DFT results

amorphous SiBCN with 8 at.% H (Si28B24N54C8H10 model), reaction B-N + HF → B-F + H-N of one molecule with one B-N bond, at the bond with the most stable TS found by r2SCAN on r2SCAN+rVV10 geometries (remark: barely checked against measurements; the glass is a bond-switching model; this glass's gap and easiest reactions may be those of defects; probably about 0.2 eV too low, to judge by coupled cluster on molecules; the molecule may have easier ways to react; the attacked bond doesn't fully break) → activation energy E_a from the lowest-energy pre-reaction state at the bond 0.13 eV
otherwise uncovered germanium (001) surface with 2×1 periodicity, reaction Cl* + H* → HCl(g) (recombinative desorption) at neighbouring atoms of two dimers in one row (Ge-Cl and Sn-H), 2.56 nm² surface cell by r2SCAN+rVV10 (remark: this method missed its lab check on barriers) → activation barrier 1.11 eV, energy barrier of the reverse surface reaction, from adsorbed products 0.09 eV, overall energy barrier including desorption (largest rise from any state to a later one) 1.37 eV
Si(001)-(2×1)-H surface with the in-plane lattice strained −3.0% from its unstrained value, reaction H* + H* → H2(g) (recombinative desorption) at the two atoms of one dimer (Si-H and Si-H), 2.22 nm² surface cell by ωB97M-V//r2SCAN+rVV10 with a CCSD(T) cluster correction (remark: r2SCAN+rVV10 missed its lab check on barriers) → activation barrier 2.94 eV, energy barrier of the reverse surface reaction, from adsorbed products 0.74 eV
amorphous-phase Zn2SiO4, reaction Si-O + H2O → Si-OH + H-O of one molecule with one Si-O bond, one site chosen for a low-lying TS, bond length 1.62 Å, attacked Si neighbors: 4 O, leaving O neighbors: 1 Si + 2 Zn, angles to the bond: 95°, 142° by PBE0-D3(BJ) on r2SCAN+rVV10 geometries (remark: barely checked against measurements; a learned potential made the glass; other bonds change too; probably about 0.2 eV too low, to judge by coupled cluster on molecules; the search is unsure in glasses with a metal; includes the molecule's move from another atom, where it may react more easily; the attacked bond doesn't fully break) → activation energy E_a from the lowest-energy pre-reaction state at the bond 0.71 eV
amorphous GeO2, reaction Ge-O + HF → Ge-F + H-O of one molecule with one Ge-O bond, at the bond with the lowest transition state found by r2SCAN+rVV10 (remark: barely checked against measurements; a learned potential made the glass; probably about 0.2 eV too low, to judge by coupled cluster on molecules; the attacked bond doesn't fully break) → activation energy E_a from the lowest-energy pre-reaction state at the bond 0.41 eV
H-passivated Si(001)-2×1, except at the reaction site, with a single C atom in the closest non-bonded top-layer site of the same type, reaction Cl* + H* → HCl(g) (recombinative desorption) at neighbouring atoms of two dimers in one row (Si-Cl and Si-H), 2.36 nm² surface cell by r2SCAN+rVV10 (remark: this method missed its lab check on barriers; a lower path may exist) → activation barrier 2.98 eV, energy barrier of the reverse surface reaction, from adsorbed products 0.05 eV, overall energy barrier including desorption (largest rise from any state to a later one) 3.13 eV
amorphous HfO2 with 6.7 OH/nm², reaction O-H* + HfCp(OMe)3 → O-Hf(OMe)3* + CpH (HfCp(OMe)3 = (cyclopentadienyl)trimethoxohafnium), 1.19 nm² supercell by ωB97M-V//r2SCAN+rVV10 (remark: r2SCAN+rVV10 missed its lab check on barriers; one patch of a glass that a learned potential made) → transition-state energy relative to the adsorbed state 1.51 eV, E_TS − E(separated reactants) -1.51 eV
a-SiN:H ([H] = 20 at.%, cell composition Si44N62H26), reaction Si-N + CH3OH → Si-OCH3 + H-N of one molecule with one Si-N bond, at a typical 1.76 Å bond making Si–N–Si angles of 120° and 122°, target Si bonded to 4 N, leaving N to 3 Si by r2SCAN on r2SCAN+rVV10 geometries (remark: barely checked against measurements; the glass is a bond-switching model; other bonds change too; probably about 0.2 eV too low, to judge by coupled cluster on molecules; the highest of 2 saddles; the attacked bond doesn't fully break; a higher saddle may lie on the way) → activation energy E_a from the lowest-energy pre-reaction state at the bond 2.63 eV
amorphous SiO2 with 4.1 OH per nm², etch step (*O)3SiCl + HF(g) → (*O)2SiClF + *OH (HF breaking the Si-O back bond), at the Si that starts bonded to O at 1.61, O at 1.63, O at 1.64 and Cl at 2.01 Å, whose 1.64 Å bond breaks, 1.45 nm² cell by rev-vdW-DF2//r2SCAN+rVV10 (remark: r2SCAN+rVV10 missed its lab check on barriers; one patch of a glass that a learned potential made; one site of one small amorphous model; the surface is metastable, as it has a lower form) → ΔE‡ relative to the adsorbed reactants 1.29 eV, relative TS energy (separated reactants = 0) 0.65 eV, reverse activation energy 1.82 eV
a-Si3N4 with 4.3 NH2/nm² and 4.3 NH/nm², reaction EtSH → SEt* + H* (by S-H scission, opening one of the surface's Si-N bonds; EtSH = ethanethiol), 1.16 nm² supercell by ωB97M-V//r2SCAN+rVV10 (remark: r2SCAN+rVV10 missed its lab check on barriers; its edge-sharing tetrahedra may be unusually reactive; one patch of a glass that a learned potential made; the slab has a lower form) → transition-state energy relative to the adsorbed state 0.87 eV, E_TS − E(separated reactants) 0.23 eV
pristine bixbyite In2O3(111), etch step CHF3(g) → CHF2 (on 1 O) + F (on 2 In) (CHF3 breaking its C-F bond), 1.78 nm² surface cell by r2SCAN+rVV10 (remark: not checked against measurements) → ΔE‡ relative to the adsorbed reactants 1.83 eV, relative TS energy (separated reactants = 0) 1.21 eV, reverse activation energy 3.47 eV, E_a,overall (largest value of later-state energy minus earlier-state energy) 1.83 eV
amorphous-phase Ta2O5, reaction Ta-O + H2O → Ta-OH + H-O of one molecule with one Ta-O bond, at the bond with the most stable TS found by rev-vdW-DF2 on r2SCAN+rVV10 geometries (remark: barely checked against measurements; a learned potential made the glass; probably about 0.2 eV too low, to judge by coupled cluster on molecules; the search is unsure in glasses with a metal; the attacked bond doesn't fully break; includes the molecule's move from another atom, where it may react more easily) → activation energy E_a from the lowest-energy pre-reaction state at the bond 0.32 eV
NiAl(110) with 9.7 F per nm² on its terrace, etch step *AlF2 + *F → AlF3(g) (the Al is an adatom, and takes F from the terrace), 0.92 nm² cell by RPBE//r2SCAN+rVV10 (remark: not checked against measurements; other bonds change too) → activation barrier from the start of the path 0.09 eV, transition-state energy relative to the adsorbed products 0.24 eV, overall barrier including desorption (largest rise from any state to a later one) 0.99 eV
H-terminated Si(001)-(2×1), reaction Ge2H6(g) + H* → GeH3* + GeH4(g) (exchange with a surface group; the molecule's Ge atom gives one of its own H atoms to the leaving group, and takes the surface's) at a surface Ge atom next to Ge, 2.36 nm² surface cell by ωB97M-V//r2SCAN+rVV10 with a CCSD(T) cluster correction (remark: not checked against measurements) → forward reaction barrier from the adsorbed state 1.82 eV, saddle-point energy relative to the separated reactants 1.34 eV, energy barrier of the reverse surface reaction, from adsorbed products 1.94 eV, overall energy barrier including desorption (largest rise from any state to a later one) 1.82 eV
Cl-terminated Ge(100)-(2×1), one Cl per dimer atom, etch step (*Ge)2GeCl2 + HCl(g) → (*Ge)GeCl3 + *GeH (HCl breaking the Ge-Ge back bond; once the site has reacted with 1 HCl), 1.28 nm² surface cell by HSE06-D3(BJ)//r2SCAN+rVV10 (remark: r2SCAN+rVV10 missed its lab check on barriers; includes the strain of a crowded layer) → intrinsic barrier from the adsorbed state 1.65 eV, transition-state energy vs. reactants at infinite separation 1.45 eV, reverse activation energy 1.52 eV, overall barrier height, max(E_j − E_i) for state j after state i 1.65 eV
amorphous InGaZnO4 with 6.9 OH/nm², reaction O-AlCl2* + H2O → O-AlCl(OH)* + HCl (co-reactant's ligand exchange; following O-H* + AlCl3 → O-AlCl2* + HCl; the grafted Al is bonded to one O and one OH of the surface), 1.16 nm² surface cell by r2SCAN+rVV10 (remark: this method missed its lab check on barriers; a higher saddle may lie on the way; one patch of a glass that a learned potential made; the barrier may be largely the molecule's release from another site) → forward reaction barrier from the adsorbed state 0.89 eV, saddle-point energy relative to the separated reactants -0.09 eV, energy barrier of the reverse surface reaction, from adsorbed products 0.05 eV, overall energy barrier including desorption (largest rise from any state to a later one) 1.38 eV
clean (100)-oriented TiN surface, reaction [CH3O]* + Ru(EtCp)2 → EtCp* + [CH3O]Ru(EtCp) (Ru(EtCp)2 = bis(ethylcyclopentadienyl)ruthenium) at a full inhibitor layer of trimethoxy(propyl)silane (bound by Si(nPr)(OMe)3 → SiC5H13O2* + CH3O*; 1.7 per nm²), 1.78 nm² supercell by r2SCAN+rVV10 (remark: not checked against measurements; from a constrained structure, not a true saddle; its electronic state is in doubt) → transition-state energy relative to the adsorbed state 6.20 eV
hydroxylated monoclinic ZrO2(-111), with 4.5 bridging OH per nm², carrying the product of O-H* + MoO2Cl2 → O-MoO2Cl* + HCl, reaction MoO2Cl* + H2 → MoHOCl(OH)*, 1.33 nm² cell by optB88-vdW//r2SCAN+rVV10 (remark: not checked against measurements; the precursor's own reaction is doubtful) → transition-state energy relative to the adsorbed state 1.78 eV, E_TS − E(separated reactants) 1.60 eV, reaction energy to the adsorbed products, relative to the separated reactants 0.53 eV
clean molybdenum (110) surface, reaction C4H10O3P* → C4H10O2P* + O* at a full inhibitor layer of butylphosphonic acid (bound by BuPO3H2 → PC4H10O3* + ½ H2; 5.9 per nm²), 1.54 nm² supercell by rev-vdW-DF2//r2SCAN+rVV10 (remark: r2SCAN+rVV10 missed its lab check on layers' densities and losses; a structure isn't fully relaxed; other bonds change too) → activation energy 1.44 eV
hydroxylated α-Al2O3(0001), with 15.3 bridging OH per nm², reaction O-H* + AlMe2Cl → O-AlMeCl* + CH4 (first ligand exchange), 1.37 nm² cell by r2SCAN+rVV10 (remark: this method missed its lab check on barriers) → forward reaction barrier from the adsorbed state 0.63 eV, saddle-point energy relative to the separated reactants -1.39 eV, energy barrier of the reverse surface reaction, from adsorbed products 1.46 eV
bare Co(0001), reaction C2H3O2* → CH3* + CO2 at a full inhibitor layer of acetic acid (bound by AcOH → C2H3O2* + ½ H2; 6.8 per nm²), 1.47 nm² cell by r2SCAN+rVV10 (remark: this method missed its lab check on layers' densities and losses; other bonds change too) → activation energy 2.37 eV, reaction energy with products adsorbed 1.44 eV, reaction energy with products at infinite separation 1.48 eV, by-product desorption energy 0.04 eV
a-Si2N2O (NH2: 1.7 nm⁻², OH: 3.4 nm⁻², NH: 3.4 nm⁻²), reaction N-H* + PCl3 → N-PCl2* + HCl, 1.18 nm² supercell by rev-vdW-DF2//r2SCAN+rVV10 (remark: r2SCAN+rVV10 missed its lab check on barriers; its edge-sharing tetrahedra may be unusually reactive; one patch of a glass that a learned potential made; the saddle covers only part of the step; the slab has a lower form) → transition-state energy relative to the adsorbed state 0.88 eV, E_TS − E(separated reactants) 0.37 eV
clean ruthenium (0001) surface, reaction MoCp2H2 → C10H11Mo* + H* (by C-H scission; MoCp2H2 = bis(cyclopentadienyl)dihydridomolybdenum), 1.01 nm² supercell by r2SCAN+rVV10 (remark: this method missed its lab check on barriers; crowded by its periodic images; the adsorbed molecule has a nearly broken bond) → transition-state energy relative to the adsorbed state 0.89 eV
clean platinum (111) surface, reaction Mo(NMe2)4 → C8H23MoN4* + H* (by C-H scission; Mo(NMe2)4 = tetrakis(dimethylamido)molybdenum), 1.07 nm² supercell by rev-vdW-DF2//r2SCAN+rVV10 (remark: r2SCAN+rVV10 missed its lab check on barriers) → transition-state energy relative to the adsorbed state 0.81 eV
amorphous Al2SiO5, reaction Si-O + NH3 → Si-NH2 + H-O of one molecule with one Si-O bond, at one 1.61 Å bond picked for a low transition state, with the attacked Si bonded to 4 O, and the leaving O to 1 Si and 1 Al at an angle of 122° to the bond by rev-vdW-DF2 on r2SCAN+rVV10 geometries (remark: barely checked against measurements; a learned potential made the glass; other bonds change too; probably about 0.2 eV too low, to judge by coupled cluster on molecules; the search is unsure in glasses with a metal; includes the molecule's move from another atom, where it may react more easily; the attacked bond doesn't fully break) → activation energy E_a from the lowest-energy pre-reaction state at the bond 1.41 eV
strained Si0.75Ge0.25(001)-(2×1):Cl, lattice-matched in plane to Si (strain −1.0%), reaction SiH4(g) + Cl* → H* + SiH3Cl(g) (exchange with a surface group; the two bonds swap partners) at a surface Si atom, 2.36 nm² surface cell by rev-vdW-DF2//r2SCAN+rVV10 (remark: not checked against measurements; one random arrangement of the alloy) → forward reaction barrier from the adsorbed state 1.46 eV, saddle-point energy relative to the separated reactants 1.34 eV, energy barrier of the reverse surface reaction, from adsorbed products 1.26 eV
(OH + H)/GaN(10-10) (1 OH per top Ga site, 1 H per top N site), etch step *Ga + *OH + HCl(g) → *Ga-Cl + H2O(g) (HCl turning OH into H2O), 0.99 nm² surface cell by r2SCAN+rVV10 (remark: not checked against measurements; a higher saddle may lie on the way; the saddle covers only a later part of the step) → ΔE‡ relative to the initial state of the path 0.23 eV, relative TS energy (separated reactants = 0) -0.72 eV, overall energy barrier (largest increase from any state to a subsequent one, including desorption) 0.63 eV
non-crystalline silicon oxycarbide containing 9 atom % C but no H (simulation cell Si42C10O64), reaction Si-C + NH3 → Si-NH2 + H-C of one molecule with one Si-C bond, at the bond with the most stable TS found by rev-vdW-DF2 on r2SCAN+rVV10 geometries (remark: barely checked against measurements; the glass is a bond-switching model; probably about 0.2 eV too low, to judge by coupled cluster on molecules) → activation energy E_a from the lowest-energy pre-reaction state at the bond 1.11 eV
Cu2O(100) with 5.6 bridging OH per nm² (a model of copper's native oxide), reaction O-H* + HfCl4 → O-HfCl3* + HCl, 1.43 nm² cell by rev-vdW-DF2//r2SCAN+rVV10 (remark: r2SCAN+rVV10 missed its lab check on barriers) → transition-state energy relative to the adsorbed state 0.83 eV, E_TS − E(separated reactants) -0.52 eV
clean tungsten (110) surface, reaction SiMe(NMe2)3 → C7H20N3Si* + H* (by C-H scission; SiMe(NMe2)3 = tris(dimethylamino)(methyl)silane), 1.13 nm² supercell by RPBE//r2SCAN+rVV10 (remark: r2SCAN+rVV10 missed its lab check on barriers; a lower path may exist) → transition-state energy relative to the adsorbed state 0.14 eV, E_TS − E(separated reactants) 1.27 eV